At the DFT-PBEsol level, Th2CO [R-3m] shows a mean linear thermal expansion at 300 K in the full quasi-harmonic approximation by PBEsol of 7.3 10⁻⁶/K, a share of the other modes' expansion at 300 K that stiffening modes cancel, by PBEsol of 0.0 % and a thermal pressure coefficient from 300 to 1000 K by PBEsol of 3.85 MPa/K.
According to r²SCAN+rVV10, PdK6Te2 [Immm] has a net magnetic moment of 0.00 μB/atom.